Calculated properties

Mg4Rh2Ag3 (space group P-3m1); r2SCAN; absorption of a small sphere in water (400 to 700 nm): 25 μm²/μm³; absorption of a small sphere in water (700 to 1350 nm): 4.2 μm²/μm³